{"formula": "α-cristobalite SiO2(101) surface with 4.9 single silanol groups per nm²", "case": "band of the rock of CH3 bonded to Si (mixed with the antisymmetric Si-C stretch of CH3 bonded to Si; the 2nd highest in wavenumber of 3 such; 2 modes per cell) at the reacting site before the step O-SiMe3* + ZrCl4 → O-ZrCl3* + SiMe3Cl (earlier: SiMe3(NMe2) binds at O-H and loses NMe2 as HNMe2), 1.6 nm² cell", "xc": "r2SCAN+rVV10", "remark": "not checked against measurements", "infrared intensity I⊥ (per cell, field perpendicular to the surface plane) [km/mol]": 0.2}